We ran SevenNet-0 (machine-learned potential) on PrN in Fm-3m ((001) biaxial strain, ε = +1%) (remark: without LO-TO splitting) and found that its highest optical phonon frequency at Γ is 186 1/cm.